First-principles data

gas-phase dissociation ZnH(OSiMe3)⁺ → ZnH + OSiMe3⁺ (rearranged) by ωB97M-V//ωB97X-D3(BJ) (remark: not checked against measurements) -> energy of dissociation at 0 K 1.66 eV
SiH3Cl on the mixed cobalt/silicon-terminated CoSi (100) surface by rev-vdW-DF2 (remark: this method missed its lab check on binding energies) -> harmonic free energy of adsorption at 10 Pa and 200 °C -0.33 eV, harmonic free energy of adsorption at 10 Pa and 300 °C -0.08 eV, harmonic free energy of adsorption at 10 Pa and 400 °C 0.17 eV